Calculations on tetragonal PtCu₂Al (P4/mmm) with vdW-DF3-opt1 yield a DOS within ~0.2 eV of EF of 0.392 states/eV per atom and an average Fermi velocity of 6.498 10⁵ m/s.
Calculations on tetragonal MoIrPt (I4mm) with rSCAN yield a DOS within ~0.2 eV of EF of 0.719 states/eV per atom and an average Fermi velocity of 5.231 10⁵ m/s.